DFT results

With ωB97M-V//r²SCAN+rVV10, we obtain for the reaction Zn* + 2 F* + DME(g) → Zn vacancy + ZnF2(DME)(g) (DME = 1,2-dimethoxyethane) at a top Zn atom (originally bonded to 5 F) on ZnF2(110) (1.65 nm² cell) (remark: not checked against measurements) an overall reaction energy per atom removed of 2.70 eV. With ωB97M-V//r²SCAN+rVV10, we obtain for the reaction Al* + 3 F* + 2 C2H6(g) → Al vacancy + AlF(C2H5)2(g) + 2 HF(g) at a top Al atom (originally bonded to 5 F) on α-AlF3(11-20) (1.39 nm² cell) (remark: r2SCAN+rVV10 missed its lab check on which materials etch) an overall reaction energy per atom removed of 7.93 eV. With HSE06-D3(BJ)//r²SCAN+rVV10, we obtain for the reaction Sn* + 4 F* + 2 SiI4(g) → Sn vacancy + SnF2I2(g) + 2 SiFI3(g) at a top Sn atom (originally bonded to 5 O and 1 F) on fluorinated rutile SnO2 (110) facet with 9.3 × 10¹⁴ F atoms/cm² (1.29 nm^2 surface supercell) (remark: r2SCAN+rVV10 missed its lab check on which materials etch; sensitive to the slab's thickness) an overall reaction energy per atom removed of 3.36 eV. With RPBE//r²SCAN+rVV10, we obtain for the reaction Hf* + 4 F* + Ga(NMe2)3(g) → Hf vacancy + HfF3(NMe2)(g) + GaF(NMe2)2(g) at a top Hf atom (originally bonded to 6 F; already out on the surface, 6.3 Å from its lattice site) on fluorinated (-111)-oriented slab of monoclinic HfO2 with 18.3 × 10¹⁴ fluorine atoms per cm² (rebuilt surface geometry, in-plane cell area 1.31 nm²) (remark: r2SCAN+rVV10 missed its lab check on which materials etch; the surface has many rebuilt forms, and lower ones may exist; the surface is metastable, as it has a lower form) an overall reaction energy per atom removed of 1.16 eV. Calculations on the reaction Zr* + 4 F* + HI(g) → Zr vacancy + ZrF3I(g) + HF(g) at a top Zr atom (originally bonded to 6 F) on amorphous ZrF4 (1.39 nm² cell) with HSE06-D3(BJ)//r²SCAN+rVV10 (remark: r2SCAN+rVV10 missed its lab check on which materials etch; one site of one small amorphous model) yield an overall reaction energy per atom removed of 2.97 eV. With RPBE//r²SCAN+rVV10, we obtain for the reaction Ga* + 3 F* + SiBr4(g) → GaF2Br(g) + SiFBr3(g) at the added Ga atom (originally bonded to 6 F) on GaF3(01-12) with a single GaF3 unit added (2.01 nm^2 surface supercell) (remark: r2SCAN+rVV10 missed its lab check on which materials etch) an overall reaction energy per atom removed of -0.07 eV. Calculations on the reaction Hf* + 4 F* + 2 HCOOH(g) → HfF2(HCOO)2(g) + 2 HF(g) at the added Hf atom (originally bonded to 6 F) on HfF4(100) with a single HfF4 unit added (1.52 nm^2 surface supercell) with rev-vdW-DF2//r²SCAN+rVV10 (remark: r2SCAN+rVV10 missed its lab check on which materials etch) yield an overall reaction energy per atom removed of 1.83 eV. With HSE06-D3(BJ)//r²SCAN+rVV10, we obtain for the etch reaction BaF2(s) + 2 HNMe2(g) → Ba(NMe2)2(g) + 2 HF(g) of bulk BaF2 (space group Fm-3m) (remark: only r2SCAN+rVV10 has a lab check's verdict) an overall reaction energy per atom removed of 7.30 eV. Calculations on the reaction La* + 3 F* + 2 Htfac(g) → La vacancy + LaF(tfac)2(g) + 2 HF(g) (tfac = trifluoroacetylacetonate) at a top La atom (originally bonded to 9 F) on (0001)-oriented LaF3 surface (1.33 nm^2 surface supercell) with r²SCAN+rVV10 (remark: this method missed its lab check on which materials etch) yield an overall reaction energy per atom removed of 5.59 eV. Calculations on the reaction La* + 3 Cl* + HBr(g) → La vacancy + LaCl2Br(g) + HCl(g) at a top La atom (originally bonded to 8 Cl) on (10-10)-oriented LaCl3 surface (1.96 nm^2 surface supercell) with HSE06-D3(BJ)//r²SCAN+rVV10 (remark: r2SCAN+rVV10 missed its lab check on which materials etch) yield an overall reaction energy per atom removed of 5.03 eV. Calculations on the reaction Al* + 3 F* + 3 CH3COOH(g) → Al vacancy + Al(CH3COO)3(g) + 3 HF(g) at a top Al atom (originally bonded to 3 O and 3 F) on fluorinated alpha-Al2O3(0001), 15.3 F/nm² (1.37 nm^2 surface supercell) with HSE06-D3(BJ)//r²SCAN+rVV10 (remark: r2SCAN+rVV10 missed its lab check on which materials etch) yield an overall reaction energy per atom removed of 4.19 eV. Calculations on the reaction Mg* + 2 F* + Zn(C2H5)2(g) → Mg vacancy + MgF(C2H5)(g) + ZnF(C2H5)(g) at a top Mg atom (originally bonded to 5 F) on (110)-oriented MgF2 surface (1.58 nm^2 surface supercell) with r²SCAN+rVV10 (remark: this method missed its lab check on which materials etch) yield an overall reaction energy per atom removed of 7.11 eV. With RPBE//r²SCAN+rVV10, we obtain for the etch reaction CuCl(s) + HCOOH(g) → Cu(HCOO)(g) + HCl(g) of CuCl (bulk) (space group F-43m) (remark: only r2SCAN+rVV10 has a lab check's verdict) an overall reaction energy per atom removed of 2.12 eV. Calculations on the reaction W* + 3 CO(g) → W(CO)3(g) at the added W atom (originally bonded to 4 W) on W(110) with one atom added on the surface (1.77 nm^2 surface supercell) with RPBE//r²SCAN+rVV10 (remark: not checked against measurements) yield an overall reaction energy per atom removed of 0.09 eV. With ωB97M-V//r²SCAN+rVV10, we obtain for the reaction Ni* + 2 F* + 2 HI(g) → Ni vacancy + NiI2(g) + 2 HF(g) at a top Ni atom (originally bonded to 5 F) on NiF2(110) (1.20 nm² cell) (remark: r2SCAN+rVV10 missed its lab check on which materials etch) an overall reaction energy per atom removed of 4.17 eV. Calculations on the reaction Co* + 2 Cl* + 2 Hdmae(g) → Co vacancy + Co(dmae)2(g) + 2 HCl(g) (dmae = 2-dimethylaminoethoxide) at a top Co atom (originally bonded to 5 Cl) on (10-14)-oriented CoCl2 surface (1.49 nm^2 surface supercell) with RPBE//r²SCAN+rVV10 (remark: r2SCAN+rVV10 missed its lab check on which materials etch) yield an overall reaction energy per atom removed of 1.24 eV. Calculations on the etch reaction 1/2 Y2O3(s) + 3 HCl(g) + N2H4(g) → YCl3(N2H4)(g) + 1.5 H2O(g) of bulk Y2O3 (space group Ia-3) with r²SCAN+rVV10 yield an overall reaction energy per atom removed of -0.35 eV. Calculations on the reaction Pb* + 2 F* + 2 HCOOH(g) → Pb vacancy + Pb(HCOO)2(g) + 2 HF(g) at a top Pb atom (originally bonded to 7 F) on (111) face of β-PbF2 (1.35 nm^2 surface supercell) with HSE06-D3(BJ)//r²SCAN+rVV10 (remark: r2SCAN+rVV10 missed its lab check on which materials etch; may include a rearrangement of the surface; the vacancy's form may be peculiar to r2SCAN+rVV10) yield an overall reaction energy per atom removed of 2.78 eV. Calculations on the reaction Cd* + 2 F* + HCOOH(g) → Cd vacancy + CdF(HCOO)(g) + HF(g) at a top Cd atom (originally bonded to 7 F) on (111)-oriented CdF2 surface (1.50 nm^2 surface supercell) with r²SCAN+rVV10 (remark: this method missed its lab check on which materials etch) yield an overall reaction energy per atom removed of 4.42 eV. With RPBE//r²SCAN+rVV10, we obtain for the etch reaction SnF4(s) + 2 CH3CN(g) → SnF4(CH3CN)2(g) of SnF4 (bulk) (space group I4/mmm) (remark: only r2SCAN+rVV10 has a lab check's verdict) an overall reaction energy per atom removed of -0.35 eV. With HSE06-D3(BJ)//r²SCAN+rVV10, we obtain for the reaction Sc* + 3 F* + 2 Ga(NMe2)3(g) → Sc vacancy + ScF(NMe2)2(g) + 2 GaF(NMe2)2(g) at a top Sc atom (originally bonded to 6 F) on sixfold-coordinated site on ScF3(100) (1.62 nm^2 surface supercell) (remark: r2SCAN+rVV10 missed its lab check on which materials etch; includes a rearrangement of the surface; the vacancy's form may be peculiar to r2SCAN+rVV10) an overall reaction energy per atom removed of 6.20 eV. With RPBE//r²SCAN+rVV10, we obtain for the reaction Hf* + 4 F* + 2 H2(g) → Hf vacancy + HfH2F2(g) + 2 HF(g) at a top Hf atom (originally bonded to 6 F) on HfOF2 in amorphous form (1.39 nm^2 surface supercell) (remark: r2SCAN+rVV10 missed its lab check on which materials etch; one site of one small amorphous model) an overall reaction energy per atom removed of 4.93 eV. Calculations on the reaction Mn* + 2 Cl* + 2 HNMe2(g) → Mn vacancy + Mn(NMe2)2(g) + 2 HCl(g) at a top Mn atom (originally bonded to 5 Cl) on (10-14)-oriented MnCl2 surface (1.58 nm^2 surface supercell) with RPBE//r²SCAN+rVV10 (remark: r2SCAN+rVV10 missed its lab check on which materials etch) yield an overall reaction energy per atom removed of 3.67 eV. Calculations on the etch reaction SrF2(s) + 2 CH3OH(g) → Sr(OCH3)2(g) + 2 HF(g) of SrF2 (bulk) (space group Fm-3m) with ωB97M-V//r²SCAN+rVV10 (remark: only r2SCAN+rVV10 has a lab check's verdict) yield an overall reaction energy per atom removed of 6.04 eV.